With DFT-PBE, we obtain for the LiPbOI (010) surface in C2/m, #12 (d$_{slab}$ = 8.1 Å) an ionization energy of 5.4 eV.
With HSE06+D3(BJ), we obtain for a neutral vacant tellurium site (site 1 of 3) in a sheet of ordered Bi$_2$Se$_{0.5}$Te$_{2.5}$ (periodic cell with 20 atoms) (remark: doubtful) an ionization energy of 5.1 eV.
Calculations on a thin (001)-oriented layer of zirconium oxide (≈8-Å-thick layer) with HSE06@PBE yield an ionization energy of 6.4 eV.
Calculations on the rocksalt calcium selenide (001) surface (d$_{slab}$ = 17.9 Å) with RPBE yield an ionization energy of 4.6 eV.